Simulation summary

At the DFT-r2SCAN level, Mg at the Σ11 (113)[1-10] symmetric tilt grain boundary in fcc Rh (substituted for Rh, areal solute concentration 1.19 atoms/nm²) shows a minimum Mg-Rh distance of 2.72 Å, a magnesium solute charge by Bader partitioning of 1.61 e and an additional expansion perpendicular to the boundary plane vs. the clean boundary of 0.01 Å.
According to DFT-HSE06, a silicon dopant on a gallium site next to the hydrogen interstitial in 3C-GaP (charge +1, spin 1/2, about C3v symmetry, nucleus: P with 4 Ga at 2.34 to 2.36 Å, 3.56 Å from the atom with the most spin, mean of 3 alike) (remark: this charge is never the stable one; the isotropic part lacks core polarization) has an isotropic hfcc a(³¹P) of 32.0 MHz and a ³¹P anisotropic hyperfine coupling constant b (A∥ = a + 2b) of 3.93 MHz.
At the rev-vdW-DF2//r2SCAN+rVV10 level, the ligand transfer F* + HCOOH → HCOO* + HF, which hands HCOO to a top Al atom (originally bonded to 2 O and 2 F) on non-crystalline Al2O3 with 7.2 F atoms per square nanometre (in-plane supercell area: 1.11 nm2) (remark: not checked against measurements; one patch of a glass that a learned potential made; the ligand ends on another atom; the surface is metastable, as it has a lower form) shows a net reaction energy including product desorption, relative to the separated reactants of 0.11 eV.
At the transition-state theory with Eckart tunneling on r2SCAN-D4//ωB97X-D3(BJ) level, the gas-phase protolysis Sn(CH3)I3 + HI → SnI4 + CH4 (remark: the same calculation in ωB97M-V missed its lab check on rates) shows a decadic logarithm of the reaction rate constant in cm³ per molecule per second at 100 °C in the high-pressure limit of -31.4, a decadic logarithm of the reaction rate constant in cm³ per molecule per second at 200 °C in the high-pressure limit of -27.8, a decadic logarithm of the reaction rate constant in cm³ per molecule per second at 300 °C in the high-pressure limit of -25.4 and a decadic logarithm of the reaction rate constant in cm³ per molecule per second at 400 °C in the high-pressure limit of -23.6.
At the r2SCAN+rVV10 level, the reaction O-H* + TiCl4 → O-TiCl3* + HCl (first ligand exchange) on hydroxylated rutile SnO2(110) (4.7 terminal OH nm⁻², 4.7 bridging OH nm⁻²) (1.29 nm² simulation cell) (remark: sensitive to the slab's thickness) shows a ZPE contribution to the adsorption energy of the precursor state before reaction of 0.02 eV and a zero-point vibrational contribution to the energy of reaction, from isolated reactants to isolated products of -0.13 eV.
According to rev-vdW-DF2, the reaction Si2H6* → 2 SiH3* on Ni/Si-terminated NiSi(111) precovered with 1.3 iPr-amd per nm² (1.54 nm² cell, iPr-amd: N,N'-diisopropylacetamidinate) (remark: this method missed its lab check on clean surfaces' barriers) has an ETS − E(separately adsorbed products) of 1.73 eV.
At the DFT-r2SCAN level, Ga1 Sb1 in #216 ([100] compression with full transverse and shear relaxation) shows a shortest Ga–Sb bond length at peak stress among bonds present in the unstrained crystal of 2.65 Å and a longest Ga-Sb distance at maximum stress among pairs that are neighbours in the undeformed lattice of 2.65 Å.
At the DD-r2SCAN level, an aluminum dopant on a silicon site next to the hydrogen interstitial in beta-Si3N4 in #176 (spin-polarized, total moment 1 μB at charge state -1 and 0 μB at charge state -2) (remark: one charge is never the lowest (negative U); it has rearranged away from the named sites; the pair isn't bound at some charges; one vibration describes it poorly; such barriers missed their lab check, and real ones can be far lower) shows a classical electron capture barrier at charge -1 from the configuration coordinate diagram of 1.27 eV, an electron capture barrier from Marcus theory (initial charge state -1) of 0.15 eV and an activation barrier for capture of a hole at charge -2, Marcus model of 0.43 eV.
According to DFT-HSE06, an As vacancy with added 2 H near the interface of Al2O3 on As-terminated GaAs(001) (0.7 Å into the GaAs from interface 1, the upper As-terminated (001) face of GaAs against Al2O3) (remark: one site in one model; shallow levels aren't counted) has a stable charge state at the VBM of GaAs of 1 e and a lowest-energy charge state with the Fermi level at the GaAs CBM of -1 e.
According to ωB97M-V/SMD//B3LYP-D4 with no outer waters, [Sn(C3H3O4)(H2O)3]⁺(aq) (distorted seesaw, singlet, ligand bound by 1 carboxyl O, protonated at carboxyl O; ligand, in any protonation state: malonate) has an IAO charge on Sn of 1.23 e, an IAO charge of malonate of -0.57 e, an IAO group charge averaged over the water ligands of 0.11 e and an IAO charge on the most positive H of 0.436 e.
At the rev-vdW-DF2 level, atomic H adsorbed on Co/Si-terminated CoSi(100) precovered with 2.6 acac per nm² (1.56 nm² cell, acac: acetylacetonate) shows a Bader charge on the adsorbate (net) of -0.25 e, an adsorbate-induced work function change of -0.01 eV and a top harmonic vibrational frequency of the adsorbed species of 1392 cm^-1.
According to HSE06 on r2SCAN geometries, a Zn atom (bonded to 4 O; to 5 O without the defect; 2.47 Å from the defect) at interstitial H (charge -1; as a hydroxyl; nearest metals Zn at 2.3 Å, Zn at 2.3 Å, Zn at 2.5 Å, Zn at 2.5 Å and In at 2.6 Å) in amorphous ternary oxide containing indium and zinc in a mole ratio of 1 to 5 (remark: such values missed their lab check; a learned potential made the glass; it may ionize in a larger cell; metals trap two of the electrons, and in HSE06 such forms are almost never as stable as charge +1) has a zinc-67 quadrupolar coupling C_Q of -26.0 MHz.
According to DD-PBE0 on HSE06 geometries, a beryllium dopant on a gallium site next to a titanium dopant on a gallium site in beta-Ga2O3 in #12 (charge +1, spin 1/2, on the Ga site with 4 O at a mean 1.84 Å and the Ga site with 6 O at a mean 2.00 Å, about Cs symmetry, nucleus: Ti with 6 O at 1.87 to 2.10 Å, part of the defect, 3.51 Å from the atom with the most spin) has a spin-up minus spin-down electron count in the atom's Voronoi cell of -0.001 electrons.
According to r2SCAN+rVV10, the reaction Cu(SCH3)2* → Cu vacancy + Cu(SCH3)2(g) at a top Cu atom (originally bonded to 4 Cl) on CuCl2(001) (in-plane supercell area: 1.67 nm2) (remark: not checked against measurements; a lower magnetic state may exist) has an E_des(etch product) of 4.07 eV.
At the r2SCAN + harmonic transition-state theory level, sulfur hopping between interstitial positions in C1 Ti1 in #225 (lowest-energy state has S occupying a C site with that C displaced, partial pressures of H2S and H2 both 1 bar, assuming dilute solution and no compound) (remark: not checked against measurements; the lowest interstitial has a host atom off its site, which may take a high barrier to reach; in the undisturbed crystal it would dissolve less, bind to vacancies much more strongly and perhaps move faster; a lower path may have been missed; reaching this path from the most stable site may cost more) shows a log10 permeability in atoms/(m·s) at 100 °C of -100.2, a log10 permeability in atoms/(m·s) at 400 °C of -46.7 and a log10 permeability in atoms/(m·s) at 800 °C of -21.8.
According to DFT-r2SCAN, an O atom (bonded to 3 Ga; 2.63 Å from the defect) at interstitial H (charge -1; as H on metal; nearest metals Ga at 1.6 Å, Ga at 2.3 Å, Ga at 2.8 Å, Ga at 2.9 Å and Zn at 3.0 Å) in amorphous ternary oxide containing gallium and zinc in a mole ratio of 5 to 1 (remark: such values missed their lab check; a learned potential made the glass; usually not the lowest form at this charge) has a ¹⁷O quadrupole coupling constant (C_Q) of 4.52 MHz and a quadrupolar asymmetry parameter ηQ of 0.45.
According to CCSD(T)//ωB97X-D3(BJ), the gas-phase ion-pair formation e⁻ + GeCl3(NHMe) → GeCl2(NHMe)⁺ + Cl⁻ + e⁻ (remark: not checked against measurements) has a thermochemical threshold Eth(0 K) of 7.78 eV.
According to HSE06 on r2SCAN geometries, an O atom (neighbours Ga at 1.88 Å (which has 4 O), Ga at 1.90 Å (3 O), Ga at 1.94 Å (4 O); 3.78 Å from the defect) at an O vacancy holding one H (charge 0; as H on metal; the missing O was bonded to 1 Ga and 3 Zn; nearest metals Zn at 1.8 Å, Zn at 2.0 Å, Ga at 2.2 Å, Zn at 2.5 Å and Zn at 3.2 Å) in amorphous indium gallium zinc oxide with an atomic ratio of In:Ga:Zn = 1:3:6 (remark: not checked against measurements; a learned potential made the glass; this form is never the stable one in HSE06) has a ¹⁷O a_iso of -151 MHz, a ¹⁷O HFC tensor principal value of least magnitude of -135 MHz, a principal ¹⁷O hyperfine coupling constant of intermediate magnitude of -136 MHz and a ¹⁷O hyperfine coupling Azz (largest-magnitude principal value) of -183 MHz.
At the transition-state theory with Eckart tunneling on ωB97M-V//ωB97X-D3(BJ) level, the gas-phase formation of PtClF5 and HF from PtF6 and HCl by protonolysis (remark: this method missed its lab check on rates; overstated, as the saddle lies below the reactants; strong spin-orbit coupling is left out) shows a log10(k∞/k_coll) at 100 °C of -1.7, a log10(k∞/k_coll) at 200 °C of -1.7, a log10(k∞/k_coll) at 300 °C of -1.7 and a log10(k∞/k_coll) at 400 °C of -1.7.
At the DFT-r2SCAN level, an In atom (with a share of the trapped electrons; neighbours O at 2.17, 2.24, 2.26, 2.27 and 2.31 Å; nearest metal In at 3.09 Å; 1.74 Å from the defect) at an O vacancy (charge 0; the missing O was bonded to 2 In and 1 Ga; nearest metals In at 1.7 Å, In at 1.9 Å, Ga at 2.6 Å, Ga at 3.1 Å and Ga at 3.4 Å) in amorphous indium gallium zinc oxide with an atomic ratio of In:Ga:Zn = 3:2:1 (remark: such values missed their lab check, which had only other elements; a learned potential made the glass) shows a ¹¹⁵In NMR quadrupolar coupling parameter C_Q of 182 MHz and a quadrupolar asymmetry parameter ηQ of 0.37.
According to r2SCAN with semicore states, the 18 Ga atoms in amorphous ternary oxide containing indium and gallium in a mole ratio of 3 to 1 (pristine structure from quench run 8) (remark: such values missed their lab check; a learned potential made the glass) has a mean absolute ⁷¹Ga NQCC (C_Q) over all Ga nuclei of 19.7 MHz, a mean gallium-71 quadrupolar coupling magnitude C_Q for the 8 atoms with 4 oxygen nearest neighbours of 22.5 MHz and a mean gallium-71 quadrupolar coupling magnitude C_Q for the 9 atoms with 5 oxygen nearest neighbours of 17.1 MHz.
According to HSE06 ΔSCF on r2SCAN+rVV10 geometries, a surface Hf atom (bonded to 4 O and 2 F, and to F of the adsorbate; 1.0 Å below the adsorbate-free surface's top heavy atom) beside reacted MoF6 (split into F5Mo (on Hf and O) and F (on Hf)) on fluorine-terminated m-HfO2(001) with a bridging F density of 7.6 nm⁻² (0.95 nm⁻² coverage) (remark: its lab check passed, but had no case like this; one of several forms of this termination; the surface is metastable, as it has a lower form; its calibration, in a metal, may not carry over; other products may be lower; less sure for a transition metal in a compound) has a Hf 4f7/2 core ionization energy (relative to the vacuum level of the surface with no adsorbate, calibrated using one experimental peak) of 22.76 eV.
At the DFT-PBEsol level, Fe diffusion along the coincidence-site-lattice interface between Cu(111) and β-Si3N4(0001) (commensurate 9:1 interface supercell, rotated 0°, Si3N4 strained -0.3%/-0.3%) (remark: the same calculation in r2SCAN missed its lab check; an idealized interface) shows a segregation energy, E_seg, with respect to the most stable bulk site in Cu (negative for attraction) of -0.45 eV.
At the DFT-r2SCAN level, Pd on Mg's site in MgO in Fm-3m (charge +2, atom: O with 1 Pd at 2.03 Å and 5 Mg at 2.14 to 2.25 Å, 2.0 Å from the defect) shows a ground-state partial charge on oxygen from Bader analysis of -1.37 e and an O Bader charge variation ΔQ with respect to the perfect lattice of 0.30 e.
According to HSE06 on r2SCAN+rVV10 geometries, Mg,Nb-codoped polar orthorhombic HfO2 (Pca2₁) with 6.25% Mg and 12.5% Nb on the cation sites (0 GPa, one Hf26Nb4Mg2O64 quasirandom supercell, spatially uniform +P to −P switching, tetragonal pathway) (remark: not checked against measurements; the tetragonal structure is distorted) has a polarization reversal barrier of 53.0 meV per formula unit.
According to rev-vdW-DF2, W(CO)6 over W(110) half covered by a (2×1) O adlayer in threefold hollows (coverage 0.88 per nm², reacted: split into WC5O5 (on W) and CO (on W), 1 W-C bond opened) (remark: not checked against measurements; other products may be lower) has a reactive adsorption energy from the gas (negative if exothermic) of -0.96 eV.
According to r2SCAN+rVV10, the band of the N-C stretch of CH2 bonded to C and N (mixed with the N-C stretch of CH3 bonded to N; the higher in wavenumber of 2 such; 2 modes per cell) at the reacting site after the step O-H* + Hf(NEtMe)4 → O-Hf(NEtMe)3* + HNEtMe on Si(100)-(2×1), with one OH and one H on each dimer, and every OH on the same side of the row (1.2 nm² cell) (remark: the product may have lower forms) has a position of the band's lowest-lying mode in the harmonic approximation of 1159 cm^-1 and a harmonic vibrational frequency of the band's highest mode of 1174 cm^-1.
According to DFT-HSE06, a Ge vacancy near the SiO2/Si0.75Ge0.25(110) interface (Si0.75Ge0.25 strained to Si) (4.6 Å into the Si0.75Ge0.25 from interface 2, site bonded to 4 Si) (remark: one site in one model; one charge is only metastable; a nearby site is lower; a lower state of another sort isn't counted; includes a wider rearrangement of the stack; the carrier is trapped on other atoms nearby; its rebonding leaves an atom further out short of a bond; this method missed its lab check; includes rebonding) has a trap energy ET − Ev in Si0.75Ge0.25 band-edge reference, vertical transition -2 → -1 of 0.56 eV and a mass-weighted distortion ΔQ (-1/-2) of 21.2 amu^½ Å.
At the transition-state theory on r2SCAN+rVV10 level, the reaction Ta-N + H2 → Ta-H + H-N of one molecule with one Ta-N bond in amorphous Ta3N5 (at one 2.2 Å bond picked for a low transition state, with the attacked Ta bonded to 6 N, and the leaving N to 4 Ta at angles of 96°, 98° and 160° to the bond) (remark: not checked against measurements; a learned potential made the glass; the attacked bond doesn't fully break; no tunnelling or back reaction) shows a log10 prefactor (s⁻¹, incl. ZPE term, 25 °C) of 13.1, a log10 prefactor (s⁻¹, incl. ZPE term, 400 °C) of 12.8 and a log10 prefactor (s⁻¹, incl. ZPE term, 900 °C) of 12.6.
According to DFT-PBEsol, the [1-100]-oriented open step edge on the (0001) face of Co in #194 (not reconstructed, height of one monolayer) (remark: the same calculation in r2SCAN+rVV10 missed its lab check) has a ratio of this step's energy per length to that of the close-packed steps (A and B in turn) of 1.10 and an isolated-step energy per unit length (extrapolated from terrace widths of 2.5 to 6.1 Å) of 212.8 meV/Å.
At the r2SCAN+rVV10 level, Y,Nb-codoped polar orthorhombic HfO2 (Pca2₁) with 6.25% Y and 6.25% Nb on the cation sites (biaxially strained (0%) (001) film, single Hf28Y2Nb2O64 SQS, coherent polarization reversal, O-crossing path through Pbcm (cation planes traversed)) (remark: not checked against measurements) shows a polarization reversal barrier of 158.5 meV per formula unit, an energy of the polarization-reversed state with respect to the starting state, for a fixed dopant arrangement of 1.0 meV per formula unit and a c-axis spontaneous polarization, half the polarization change on switching of 67.9 μC/cm2.
At the rev-vdW-DF2 level, transfer of H from adsorbed Ir(Me-amd)(CO)2 to the surface, giving Ir(CH3NC(CH3)NCH2)(CO)2* and H*, on Ir(111) carrying 5.6 CO per nm² (1.61 nm² cell, Me-amd: N,N'-dimethylacetamidinate) (remark: this method missed its lab check on clean surfaces' barriers) shows an intrinsic activation energy of the surface step, from the adsorbed reactant of 0.88 eV.